DFT results

## YNi2Al5 (space group Immm)
r2SCAN meta-GGA results
permittivity at 633 nm (ε1): 5.2
permittivity at 633 nm (ε2): 29

## Au4 Mg5 Pt1 (space group P4/mmm, #123)
r2SCAN meta-GGA results
permittivity at 633 nm (ε1): -26
permittivity at 633 nm (ε2): 13

## La2 Ni2 Y1 (space group Cmmm, #65)
r2SCAN meta-GGA results
permittivity at 633 nm (ε1): -4.5
permittivity at 633 nm (ε2): 21

## As1 Cd4 Cu7 (space group Pnnm, #58)
r2SCAN meta-GGA results
permittivity at 633 nm (ε1): -12
permittivity at 633 nm (ε2): 22

## Hf4AuZnN2 (space group P-6m2)
r2SCAN meta-GGA results
permittivity at 633 nm (ε1): -2.0
permittivity at 633 nm (ε2): 18

## WPdPt6 (space group P4/mmm)
r2SCAN meta-GGA results
permittivity at 633 nm (ε1): -19
permittivity at 633 nm (ε2): 38

## La2 Ru1 Sr1 (space group P-3m1, #164)
r2SCAN meta-GGA results
permittivity at 633 nm (ε1): -0.03
permittivity at 633 nm (ε2): 17

## Cu2 Pd1 Sc4 Zn1 (space group R-3m, #166)
r2SCAN meta-GGA results
permittivity at 633 nm (ε1): -2.1
permittivity at 633 nm (ε2): 7.8

## Sc3Se2S (space group Immm)
r2SCAN meta-GGA results
permittivity at 633 nm (ε1): -4.9
permittivity at 633 nm (ε2): 5.8

## Fe2Rh (space group Cmmm)
r2SCAN meta-GGA results
permittivity at 633 nm (ε1): 2.7
permittivity at 633 nm (ε2): 25

## Ag4 Ga5 Zn2 (space group C2/m, #12)
r2SCAN meta-GGA results
permittivity at 633 nm (ε1): -28
permittivity at 633 nm (ε2): 19

## As1 Pd4 Sb2 Tl1 (space group Imm2, #44)
r2SCAN meta-GGA results
permittivity at 633 nm (ε1): -10
permittivity at 633 nm (ε2): 17